At the DFT-r2SCAN level, ScNi3Ga2 (space group P6/mmm) shows a mean atomic volume of 13.8 Å³/atom.
According to DFT-r2SCAN, Y2Ni3RuAs4 (space group P-4m2) has a mean atomic volume of 16.2 Å³/atom.
At the r2SCAN+rVV10 level, BaHgGa2Cl8 (space group R-3) shows a mean atomic volume of 29.4 Å³/atom.
At the r2SCAN+U level, PbFePuO5 (space group C2/c, No. 15) shows a mean atomic volume of 15.5 Å³/atom.
At the r2SCAN+rVV10 level, Fr2NiPo2 (space group Immm, No. 71) shows a mean atomic volume of 40.2 Å³/atom.
According to DFT-r2SCAN, Zr4FePd (space group P4/mcc, No. 124) has a mean atomic volume of 19.6 Å³/atom.
At the DFT-r2SCAN level, Ti3Fe5P4 (space group Pm, No. 6) shows a mean atomic volume of 12.2 Å³/atom.
At the r2SCAN+rVV10 level, CuSb2Xe2F16 (space group P21/c, No. 14) shows a mean atomic volume of 16.5 Å³/atom.
At the DFT-r2SCAN level, Rh2ZnAl (space group Pmma, No. 51) shows a mean atomic volume of 13.2 Å³/atom.
According to DFT-r2SCAN, ScNi15Ge4 (space group P4/mmm, No. 123) has a mean atomic volume of 11.3 Å³/atom.
At the DFT-r2SCAN level, Ni2AuGe4 (space group R-3m, No. 166) shows a mean atomic volume of 15.8 Å³/atom.
At the DFT-r2SCAN level, Ca2Cu2Zn15 (space group R-3m, No. 166) shows a mean atomic volume of 15.5 Å³/atom.